Simulation summary

We ran WC on AgInAt4 (I-4) (remark: doubtful: it includes the strain energy of another functional's geometry) and found that its formation energy is -0.40 eV per atom. We ran r2SCAN+D3(BJ) on HfIn2 (P4/mmm) and found that its formation energy is -0.19 eV per atom. When BeHgSn2As4 (I-42m) is calculated with r2SCAN, the formation energy is -0.15 eV per atom. When Ga3AlSb3N (Pmm2) is calculated with r2SCAN, the formation energy is -0.14 eV per atom. We ran PBEsol on FePd5 (P-62m) (remark: doubtful: two programs disagree under PBEsol) and found that its formation energy is -0.05 eV per atom. We ran PBEsol on AuCuHgSiS4 (I-4) and found that its formation energy is -0.33 eV per atom. We ran r2SCAN on Au2InGaSe2Te2 (C2) and found that its formation energy is -0.32 eV per atom. When Na3InP2O8 (C2/m) is calculated with RPA@r2SCAN, the formation energy is -2.39 eV per atom. We ran rev-vdW-DF2 on Ba2LiCu (P4/mmm) (remark: doubtful: it includes the strain energy of another functional's geometry) and found that its formation energy is 0.01 eV per atom. When ScSbO4 (Cmmm) is calculated with LDA, the formation energy is -2.71 eV per atom. When TiWC (P31m) is calculated with r2SCAN+SOC, the formation energy is -0.54 eV per atom. We ran WC on Ag2BaGeCl6 (R3) and found that its formation energy is -1.36 eV per atom.